ordered Cd0.2Hg0.6Zn0.2Te(11-20) surface (R3m), 9.1 Å thick film
functional: BEEF-vdW
remark: doubtful: it includes the strain energy of another functional's geometry
surface energy per unit area: 0.15 J/m2

CsRb4I5 (Immm), Se substituting for I (site 1 of 3), 1 in 15
functional: r2SCAN+D3(BJ)-ATM
computed largest energy gap near the Fermi level: 3.021 eV
computed gap between the highest occupied and lowest unoccupied levels: 0.817 eV